First-principles data

Compound  System  Functional  Remark  Total energy of the corresponding bulk phase relative to the bulk m-phase (P21/c) [meV per cation]
free-standing (112) slab of tetragonal (P42/nmc) ZrO₂ with 8 cation layers  Miller indices referred to a 3.6 × 3.6 × 5.2 Å cell, clean surface  PBEsol on r²SCAN+rVV10 geometries  not checked against measurements  78.7